Calculated properties

According to DFT-r2SCAN, IrCo4Ni2 in R3m (remark: doubtful: it includes the strain energy of another functional's geometry) has a formation energy from the elements of 0.06 eV atom⁻¹. At the PET-OMat-S (machine-learned potential) level, AgTlS2 in R-3m shows a formation energy from the elements of -0.08 eV atom⁻¹. According to MACE-MPA-0+D3(BJ) (machine-learned potential), Mg2Cu3SbO6 in R-3c has a formation energy from the elements of -1.67 eV atom⁻¹. According to SevenNet-0 (machine-learned potential), Ga2SnGeSb2Te8 in Pm (remark: doubtful: it includes the strain energy of another functional's geometry) has a formation energy from the elements of -0.20 eV atom⁻¹. At the DFT-PBEsol level, Ti2AuAg in Pmma shows a formation energy from the elements of -0.29 eV atom⁻¹. At the DFT-r2SCAN level, Hf4Fe3Rh in P4/mmm shows a formation energy from the elements of -0.34 eV atom⁻¹. At the DFT-r2SCAN level, Mo2CoNi2Si4 in P3m1 shows a formation energy from the elements of -0.06 eV atom⁻¹. In the lab, AuIn (phase not stated) shows a formation enthalpy of -10.8 kcal/mol (298.15 K). At the DFT-PBEsol level, AuIn in P2_1/m shows a formation energy from the elements of -0.24 eV atom⁻¹. At the optB86b-vdW level, CsNaInBi in R3m (remark: doubtful: it includes the strain energy of another functional's geometry) shows a formation energy from the elements of -0.28 eV atom⁻¹. At the PET-OMat-S (machine-learned potential) level, ScRh2PtB in P4/mmm shows a formation energy from the elements of -0.79 eV atom⁻¹. At the DFT-PBEsol level, RaSrSTe in Cm shows a formation energy from the elements of -1.83 eV atom⁻¹. According to DFT-PBEsol, Nb4Ru5Cu in C2/m has a formation energy from the elements of -0.16 eV atom⁻¹. According to DFT-r2SCAN, Mg3Sc2O6 in R3m has a formation energy from the elements of -3.25 eV atom⁻¹. According to DFT-PBEsol, MgSc5Ni3Au3 in Imm2 has a formation energy from the elements of -0.60 eV atom⁻¹. According to PET-OMat-S (machine-learned potential), In3PAs2 in Pm (Pm order with 44% unlike pairs) has a formation energy from the elements of -0.23 eV atom⁻¹. At the r2SCAN+D3(BJ) level, AsSe2 in R-3m shows a formation energy from the elements of 0.00 eV atom⁻¹.